DFT results

- ScGa deposited on silicon(001): r2SCAN γ_int -0.44 J m⁻²
- tellurium dioxide (101)/iridium(111) interface: r²SCAN+rVV10 (remark: this method failed its lab check) work of separation (WoS) 1.03 J m⁻², W_adh (upper limit 2 × metal surface energy) 1.03 J m⁻², Young contact angle θY 130 degrees
- nickel monoaluminide (110) [Pm-3m]/strontium stannate (001) [Pnma] junction: r²SCAN+rVV10 minimum distance across the interface d_min 1.84 Å, interfacial dipole 1.16 eV
- ruthenium deposited on Cd2SeTe(001): r²SCAN with HSE06 band edges (remark: this method failed a lab check: a barrier's change between two contacts on one III–V crystal; this method failed a lab check: a barrier's change between two nitrides or other such compounds on Si or Ge) Ec − EF at the interface 0.23 eV, EF − Ev at the interface 0.86 eV
- hafnium monosilicide deposited on silicon(001), with segregated Sb: r²SCAN with HSE06 band edges (remark: this method failed its lab check) Ec − EF at the interface 0.34 eV, EF − Ev at the interface 0.78 eV
- lanthanum scandate/K0.5Ag0.5Ta0.25Nb0.75O3 heterojunction, (001) orientation, at the in-plane lattice constant of K0.5Ag0.5Ta0.25Nb0.75O3: a dielectric-dependent hybrid + spin-orbit coupling valence band offset Ev(LaScO3) − Ev(K0.5Ag0.5Ta0.25Nb0.75O3) -0.365 eV, calculated band gap of LaScO3 6.209 eV, calculated band gap of K0.5Ag0.5Ta0.25Nb0.75O3 2.798 eV
- crystalline Ta3W on amorphous HfSiO4 with 2 O/nm² between them: r²SCAN with HSE06 band edges (remark: a learned potential made the glass; doubtful) EF − Ev at the interface 4.461 eV
- tantalum carbide (100) [Fm-3m]/Ga3PO7(11-20) [R3m] junction: r²SCAN+rVV10 minimum distance across the interface d_min 2.02 Å
- lead bromide (001) [Pnma] grown on indium monosulfide (010) [Pnnm]: r²SCAN+rVV10 with HSE06 band edges valence band offset Ev(PbBr2) − Ev(InS) -1.25 eV
- lanthanum oxide (0001) [P-3m1]/copper(111) [Fm-3m] junction: r²SCAN+rVV10 (remark: an idealized interface; this method failed its lab check) frozen-ion inverse interfacial capacitance -0.3 m²/F, EOT increase with ions held fixed -0.1 Å
- vanadium aluminum carbide (0001) [P6_3/mmc]/diyttrium carbide (0001) [R-3m] junction: r²SCAN+rVV10 work of interfacial separation 3.09 J m⁻², minimum distance across the interface d_min 2.97 Å, work function of V2AlC minus that of Y2C 0.91 eV
- Ga substituting for Ge or Si at the Si0.5Ge0.5/Si(001) heterointerface, 1.69 × 10¹⁴ atoms per square centimeter: r2SCAN (remark: the alloy is an ordered stand-in) relative energy when substituting for Si in the bulk-like region of Si (main interface site = 0) 0.28 eV, energy for Si-site substitution in the sixth atomic plane of Si with respect to the main interfacial site 0.27 eV, E_rel (substitutional, Si atomic layer 3, main interface site = 0) 0.21 eV, energy on the substitutional site in the first atomic layer of Si relative to the main interface site 0.11 eV, E(Si site, 1st atomic layer of Si0.5Ge0.5) − E(main interface site) 0.08 eV, dopant energy on the Ge lattice site in the second Si0.5Ge0.5 atomic layer from the interface, relative to the primary interface site 0.05 eV
- ErPt3 deposited on gallium nitride (10-10): r2SCAN γ_int 1.28 J m⁻²
- yttrium disilicide (10-11) [P6/mmm]/boron phosphate (100) [I-4] contact: r²SCAN+rVV10 with HSE06 band edges (remark: this method failed a lab check: a barrier's change between two metals on one substrate) Ec − EF at the interface 1.54 eV, EF − Ev at the interface 8.10 eV
- AuZn deposited on aluminum nitride (10-10): r²SCAN with HSE06 band edges (remark: this method failed its lab check) Ec − EF at the interface 3.02 eV, EF − Ev at the interface 2.59 eV
- tungsten mononitride deposited on α-Ga2O3(0001): r²SCAN with HSE06 band edges (remark: this method failed its lab check) Ec − EF at the interface 1.24 eV, EF − Ev at the interface 3.38 eV
- VZn3 on GaN(10-10): r2SCAN γ_int 1.53 J m⁻²
- I-42d CdSiAs2(110) on I-42d AgGaSe2(110): r²SCAN+rVV10 with HSE06 band edges (remark: not checked against measurements) valence band offset Ev(CdSiAs2) − Ev(AgGaSe2) 0.46 eV, conduction band offset Ec(CdSiAs2) − Ec(AgGaSe2) 0.52 eV
- 1L-tungsten diselenide/1L-titanium nitride bromide: HSE06 with r²SCAN's spin-orbit shift (remark: unreliable, as it has next to no gap) calculated band gap of TiNBr 1.597 eV, calculated band gap of WSe2 1.720 eV
- 1L-molybdenum disulfide/1L-zirconium nitride bromide: r²SCAN+rVV10 with HSE06 band edges (remark: this method failed a lab check: barrier for holes) valence band offset Ev(ZrNBr) − Ev(MoS2) -0.764 eV
- Ir(001) on CeO2(111) (fluorite structure): r²SCAN+rVV10 with HSE06 band edges Ec − EF at the interface 0.92 eV
- barium stannate/strontium hafnate heterojunction, (001) orientation, at the in-plane lattice constant of SrZr0.75Ge0.25O3: a dielectric-dependent hybrid + spin-orbit coupling valence band offset Ev(BaSnO3) − Ev(SrHfO3) -0.151 eV, calculated band gap of BaSnO3 3.567 eV, calculated band gap of SrHfO3 6.366 eV
- titanium monosilicide (001) [Pnma]/gallium oxide (100) [C2/m] contact: r²SCAN+rVV10 with HSE06 band edges (remark: this method failed a lab check: a barrier's change between two metals on one substrate) Ec − EF at the interface 0.08 eV, EF − Ev at the interface 4.09 eV
- zinc selenide/Ga0.75In0.25P heterojunction, (110) orientation, at the in-plane lattice constant of Ge: HSE06 + spin-orbit coupling (remark: this method failed a lab check: barrier for electrons) conduction band offset Ec(In0.25Ga0.75P) − Ec(ZnSe) 0.110 eV
- Ti2Pd deposited on zinc oxide (10-10): r²SCAN with HSE06 band edges (remark: this method failed its lab check) Ec − EF at the interface -0.19 eV, EF − Ev at the interface 2.69 eV
- crystalline Hf3TiN4/amorphous hafnium oxide stack, with 7 O/nm² at the interface: r2SCAN (remark: a learned potential made the glass; this method failed its lab check) effective work function of the metal on the dielectric 4.467 eV
- tellurium trioxide (11-20) [R-3c] grown on rubidium hexachlorotellurate (110) [Fm-3m]: r²SCAN+rVV10 with HSE06 band edges valence band offset Ev(TeO3) − Ev(Rb2TeCl6) -1.67 eV, conduction band offset Ec(TeO3) − Ec(Rb2TeCl6) -1.60 eV
- crystalline NbTiC2/amorphous hafnium silicate stack: r2SCAN (remark: a learned potential made the glass) work function of the separated electrode 3.651 eV, ideal work of separation with unrelaxed surfaces 1.066 J m⁻²
- hafnium monosilicide deposited on silicon(111), with segregated Se: r2SCAN γ_int 0.85 J m⁻²
- Fm-3m Au(111) on Pm-3m TiTc(111): r²SCAN+rVV10 work of interfacial separation 3.58 J m⁻², minimum distance across the interface d_min 2.62 Å, work function of Au minus that of TiTc 1.42 eV
- Cd0.75Mg0.25S/Zn0.3125Cd0.6875Se0.875Te0.125 on InP(110): HSE06 + spin-orbit coupling conduction band offset Ec(Zn0.3125Cd0.6875Se0.875Te0.125) − Ec(Cd0.75Mg0.25S) -0.101 eV, valence band offset Ev(Cd0.75Mg0.25S) − Ev(Zn0.3125Cd0.6875Se0.875Te0.125) -1.016 eV, calculated band gap of Cd0.75Mg0.25S 2.492 eV, calculated band gap of Zn0.3125Cd0.6875Se0.875Te0.125 1.375 eV
- P-3m1 Ag2BaS2(0001) on R-3m SnSb2Te4(0001): r²SCAN+rVV10 with HSE06 band edges valence band offset Ev(Ag2BaS2) − Ev(SnSb2Te4) -0.33 eV, conduction band offset Ec(Ag2BaS2) − Ec(SnSb2Te4) 1.44 eV